Calculated properties

[PBE+D3(BJ)] PtSSe, 2D slab, parallel bilayer, Se-on-S stacking (remark: doubtful): ionization energy = 6.2 eV